Computed values

| formula | symmetry | case | theory | result |
|---|---|---|---|---|
| tetragonal NiAu3In | I4mm, #107 | +1% biaxial strain in the (100) plane | DFT (r2SCAN) | density of states N(E) averaged over approximately EF ± 0.2 eV 0.503 states/eV per atom; strain energy per atom 0.295 meV atom⁻¹; direction-averaged in-plane stress σip (positive for tension) 0.343 GPa |
| rhombohedral Mg4Au3Ga | R-3m, #166 | - | DFT-PBEsol | density of states N(E) averaged over approximately EF ± 0.2 eV 0.286 states/eV per atom |
| rhombohedral Mo3Ru3Ga2 | R3m, #160 | +2% biaxial strain in the (0001) plane | DFT (r2SCAN) | density of states N(E) averaged over approximately EF ± 0.2 eV 0.339 states/eV per atom; strain energy per atom 14.67 meV atom⁻¹; direction-averaged in-plane stress σip (positive for tension) 7.924 GPa |
| TiTaFeCo | F-43m | - | LDA (VWN) | density of states N(E) averaged over approximately EF ± 0.2 eV 1.182 states/eV per atom; ⟨vF⟩ 2.714 10⁵ m/s; near-EF spin polarization 7.57 %; maximum spin magnetic moment on a single atom 0.719 μB |
| WCo4Ir4 | Cm | - | hybrid DFT (HSE06) | density of states N(E) averaged over approximately EF ± 0.2 eV 0.370 states/eV per atom; near-EF spin polarization -7.76 %; maximum spin magnetic moment on a single atom 2.115 μB |
| tetragonal FePt2Ni | P4/mmm, #123 | - | DFT (r2SCAN) | density of states N(E) averaged over approximately EF ± 0.2 eV 0.905 states/eV per atom; ⟨vF⟩ 3.965 10⁵ m/s; near-EF spin polarization -63.70 %; maximum spin magnetic moment on a single atom 3.363 μB |
| tetragonal Fe3Co4Si | I4/mmm, #139 | - | DFT-PBEsol | density of states N(E) averaged over approximately EF ± 0.2 eV 0.793 states/eV per atom; near-EF spin polarization -49.50 %; maximum spin magnetic moment on a single atom 2.677 μB; E_MAE (easy axis > 0) -0.018 meV atom⁻¹; Ku -0.274 MJ/m³; mL (most magnetic element) 0.054 μB |
| orthorhombic Ru3NiAl4 | Cmmm, #65 | +0.8% uniaxial strain along [001] | BLYP | density of states N(E) averaged over approximately EF ± 0.2 eV 0.489 states/eV per atom |